Zn_Al near the a-Al₂O₃/a-InGaZn₄O₇ interface, site in the amorphous Al₂O₃ film, 5.2 Å off interface 1, CN = 4 (O) by r2SCAN (remark: one site in one model; a metastable level in HSE06; the glass itself may hold the carrier; the same calculation in HSE06 missed its lab check) -> Et − Ev (0/-1), a-InGaZn₄O₇ 0.15 eV